Computed values

COSe (R3m) by r²SCAN+D3(BJ) -> elastic constant C13 1.18 GPa, elastic constant C33 32.39 GPa, elastic constant C44 2.75 GPa, Poisson's ratio (Hill average) 0.244
SnSrS₂ (Amm2, #38) by r²SCAN+rVV10 -> hole mass (harmonic mean over directions) 0.239 m_e